First-principles data

Crystal; Space group; System; experiment; Method; Remark; Result
ordered Si0.5Ge0.5; Imm2, no. 44; -; -; GW (G0W0 from PBE); -; calculated minimum direct energy gap 0.964 eV
ordered Hf0.75Ti0.25O2; P-4m2, no. 115; cell parameters taken from Hf3ZrO8; -; DFT (PBEsol); without LO-TO splitting; top zone-centre optical mode 675 cm-1
ordered Hf0.25Zr0.75O2; Amm2, no. 38; +1.5% uniaxial strain parallel to [100]; -; PET-OMAD-S (machine-learned potential); -; "strain energy 1.826 meV per atom; uniaxial stress (tension positive) 3.570 GPa"
ordered Mg0.5Cd0.5S0.75Se0.25; Cmmm, no. 65; (010)-plane biaxial strain: +1%; -; PBEsol+D3(BJ); -; "strain energy 2.242 meV per atom; average in-plane stress (tensile positive) 1.807 GPa"
GeSi5C5Sn; P3m1, no. 156; -; -; MACE-MPA-0 (machine-learned potential); -; lowest optical phonon frequency at Γ (imaginary shown as negative) 66.55 cm-1
Ga6P5As; P3m1, no. 156; -; -; DFT (PBEsol); -; volume per atom 20.5 A^3/atom
h-ScN; P63/mmc; -; ScN (Fm-3m): band gap = 0.9 eV; DFT-LDA; -; calculated electronic band gap 0.25 eV
MgO; -; -; transverse speed of sound = 6.01 km/s (periclase, 298 K, isotropic average from elastic moduli), Debye temperature = 946 K (periclase, single crystal); DFT (PBEsol); -; "transverse sound velocity vt of the polycrystalline aggregate 5.963 km s⁻¹; Debye temperature from elastic wave velocities 929.8 K"
InCu3O2; R-3m, no. 166; -; -; DFT (r2SCAN); -; electronic density of states near the Fermi level (within about 0.2 eV) 0.055 states/eV per atom
FeWS3Se; P3m1, no. 156; at 0.5 GPa; -; rev-vdW-DF2; -; "lattice constant a 3.219 angstrom; cell parameter along the c axis 11.64 angstrom; crystallographic density Dx 6.593 g/cm^3; mean nearest-neighbor separation 2.369 angstrom; d_min(Fe–first shell) 2.269 angstrom; maximum distance from Fe to its first-shell neighbors 2.270 angstrom"
SnPbZrNbO6; Imm2, no. 44; -; -; DFT (PBEsol); -; volume per atom 13.9 A^3/atom
Mn3Ir; P63/mmc, no. 194; +1.5% uniaxial strain parallel to [1-100]; -; SevenNet-0 (machine-learned potential); -; "strain energy -0.113 meV per atom; uniaxial stress (tension positive) 0.143 GPa"